DFT results

With r²SCAN, we obtain for TiTlNaO3 [C2/c] an electron occupation of the 6s subshell per thallium atom of 1.8, an occupied Tl 6s band centre relative to the VBM of -3.58 eV, an electron occupation of the 6p subshell per thallium atom of 0.6, an occupied Tl 6p band centre relative to the VBM of -2.65 eV, an electron occupation of the 3d subshell per titanium atom of 2.0 and an occupied Ti 3d band centre relative to the VBM of -2.83 eV. With r²SCAN+U, we obtain for GaCo2YSr2O7 [Ima2] a magnetization M of 0.00 μB per atom.